Calculated properties

According to LAK on r2SCAN geometries, a Zn atom (with a share of the trapped electrons; neighbours O at 1.91, 1.97 and 2.05 Å; nearest metal In at 2.52 Å; 4.36 Å from the defect) at interstitial H (charge -1; as a hydroxyl; nearest metals In at 2.4 Å, In at 2.7 Å, In at 2.7 Å, In at 3.0 Å and Ga at 3.2 Å) in In-Ga-Zn oxide (amorphous, 3:1:1 metal atomic ratio) (remark: such values missed their lab check; a learned potential made the glass; the structure isn't a minimum in HSE06; it may ionize in a larger cell; metals trap two of the electrons, and in HSE06 such forms are almost never as stable as charge +1) has a ⁶⁷Zn quadrupolar coupling constant C_Q of -17.2 MHz and a η (EFG) of 0.54.
At the RPBE//rev-vdW-DF2 level, O$_2$_ads → 2 O_ads on Rh(211) (CH$_2$CHCH$_2$ precoverage = 2.8 nm⁻²) (surface cell area 1.07 nm²) shows an activation energy from the adsorbed reactant of 0.27 eV and a ΔE$_{TS}$ relative to the clean surface (gas-phase reference for both) of 0.66 eV.